Computed values

| formula | case | method | remark | activation energy from the adsorbed reactant [eV] |
|---|---|---|---|---|
| reaction MoH2Cp2* → MoHCp2* + H* on Mo(110) precovered with 10.3 CO per nm² | slab cell with a surface area of 1.75 nm² | rev-vdW-DF2 | this method missed its lab check on clean surfaces' barriers; an adsorbate's ring lies on the surface, and has nearly left its metal; an adsorbed state may be short-lived | 0.81 |
| reaction Ni(acac)2* → Ni(acac)* + acac* on Al/Ni-terminated NiAl(110) precovered with 11.0 H per nm² | 1.64 nm² cell, acac: acetylacetonate | RPBE//rev-vdW-DF2 | the saddle has no imaginary mode on a rigid slab; DFT didn't follow the whole path; the saddle is mainly another motion than the bond's breaking; the reactant is unbound in this method, so this means little | 0.41 |